formula & symmetry & case & method & result \\
\hline
rhombohedral ordered NaLiTe$_{0.5}$Se$_{0.5}$ & #160 & - & PBEsol & electron effective mass m* 0.25 mₑ \\
PbZnSTe & R3m & - & r2SCAN & formation energy -0.48 eV per atom \\
monoclinic ordered Sc$_{0.5}$In$_{0.5}$N & #8 & -2.4% uniaxial strain along [100] & PBEsol & reciprocal of the direction-averaged inverse hole effective mass 0.870 mₑ; total energy per atom referenced to zero strain 5.862 meV atom⁻¹; uniaxial tensile stress (negative in compression) -6.602 GPa \\
μ-Nb$_6$Fe$_7$ & - & - & SevenNet-l3i5 (machine-learned potential) & mean atomic volume 14.2 Å^3/atom \\